r2SCAN meta-GGA run on 2 F at a regular Si–Si bond near the interface of SiO₂ on Si₀.₅Ge₀.₅(001) held at the Si lattice constant by strain, 1.6 Å deep in Si₀.₅Ge₀.₅, measured from interface 1 (remark: one site in one model; its depth differs with its charge; not checked against measurements) finished: binding energy (positive if bound) relative to 2 separate atoms of interstitial F 8.4 Å into the Si0.5Ge0.5 (Fermi level at the VBM of Si0.5Ge0.5) = 4.04 eV, binding energy (positive if bound) relative to 2 separate atoms of interstitial F 8.4 Å into the Si0.5Ge0.5 (Fermi level at mid-gap of Si0.5Ge0.5) = 4.17 eV, binding energy (positive if bound) relative to 2 separate atoms of interstitial F 8.4 Å into the Si0.5Ge0.5 (Fermi level at the CBM of Si0.5Ge0.5) = 3.75 eV